Computed values

Cd$_2$Mg$_3$S$_3$Se$_2$ (space group Imm2, orthorhombic) by r2SCAN → longest distance from Cd to its first shell of neighbours 2.636 Å
Sr9Cd4Bi9 (space group Pbam), +1% biaxial strain in the (010) plane by r2SCAN → longest distance from Cd to its first shell of neighbours 3.816 Å, strain normal to the (010) plane -0.785 %
Na$_2$CdBr$_4$ (space group Cmmm, orthorhombic), -2.25% [001] uniaxial strain by HSE06 → longest distance from Cd to its first shell of neighbours 2.806 Å, mean transverse strain 0.652 %
Rb$_2$PbCd$_2$Se$_4$ (space group C2/m, monoclinic), P = 2 GPa by r2SCAN → longest distance from Cd to its first shell of neighbours 2.782 Å, change in volume -6.469 %
Cd$_2$Hg$_2$S$_3$Se (space group Pm, monoclinic), -2.25% (010) biaxial strain by HSE06 → longest distance from Cd to its first shell of neighbours 2.630 Å, strain normal to the (010) plane 2.245 %
CdHgZn$_2$Te$_4$ (space group Cm, monoclinic), +1% (001) biaxial strain by r2SCAN → longest distance from Cd to its first shell of neighbours 2.839 Å, strain normal to the (001) plane -1.047 %
Sr$_2$CdGeN (space group P2$_1$/m, monoclinic), -1% (001) biaxial strain by r2SCAN → longest distance from Cd to its first shell of neighbours 2.168 Å, strain normal to the (001) plane 0.742 %
CuAg$_3$Cd$_2$Ge$_2$S$_2$Te$_6$ (space group P1, triclinic), P = 2 GPa by HSE06 → longest distance from Cd to its first shell of neighbours 2.855 Å, change in volume -3.955 %
La2Cd2Ge (space group Cmcm), +1.5% uniaxial strain along [100] by r2SCAN → longest distance from Cd to its first shell of neighbours 2.770 Å
CdBH$_5$ (space group C2/c, monoclinic), -1.5% (001) biaxial strain by HSE06 → longest distance from Cd to its first shell of neighbours 1.837 Å
CdHgZn$_6$Te$_8$ (space group Cm, monoclinic), -3% [010] uniaxial strain by r2SCAN → longest distance from Cd to its first shell of neighbours 2.815 Å, mean transverse strain 0.834 %
Cd2LaNi (space group Cmcm) by r2SCAN → longest distance from Cd to its first shell of neighbours 3.400 Å
Cs$_2$Cu$_2$Cd$_2$Se$_3$S (space group Cm, monoclinic), +2.25% [100] uniaxial strain by HSE06 → longest distance from Cd to its first shell of neighbours 2.707 Å, mean transverse strain -0.594 %
Ca2Cd3Cu2 (space group C2/m), -1.6% biaxial strain in the (001) plane by r2SCAN → longest distance from Cd to its first shell of neighbours 3.374 Å, strain normal to the (001) plane 1.590 %
AgCd$_2$AlSe$_4$ (space group Cm, monoclinic), +1.5% [100] uniaxial strain by HSE06 → longest distance from Cd to its first shell of neighbours 2.761 Å, mean transverse strain -0.503 %
ordered Cd$_{0.375}$Hg$_{0.625}$O (space group P1, triclinic) by r2SCAN+D3(BJ) → longest distance from Cd to its first shell of neighbours 2.475 Å
Cd5SSeTe3 (space group Cm), +4.5% (001) biaxial strain by HSE06 → longest distance from Cd to its first shell of neighbours 2.901 Å, strain normal to the (001) plane -6.108 %
Cd4MgHgSe4Te2 (space group Pmm2), at 6 GPa by HSE06 → longest distance from Cd to its first shell of neighbours 2.722 Å, change in volume -9.847 %
Cd5HgO6 (space group C2/m), -0.8% biaxial strain in the (001) plane by r2SCAN → longest distance from Cd to its first shell of neighbours 2.384 Å, strain normal to the (001) plane 0.878 %
La$_4$Co$_2$ZnCd$_2$ (space group Pm, monoclinic), -1.5% (001) biaxial strain by r2SCAN → longest distance from Cd to its first shell of neighbours 3.457 Å, strain normal to the (001) plane 1.769 %
AgCdAlTe$_3$ (space group Cm, monoclinic), -0.8% (001) biaxial strain by HSE06 → longest distance from Cd to its first shell of neighbours 2.879 Å, strain normal to the (001) plane 0.863 %
Ru$_6$Cd$_5$P (space group Immm, orthorhombic), P = 5 GPa by r2SCAN → longest distance from Cd to its first shell of neighbours 3.320 Å, change in volume -3.235 %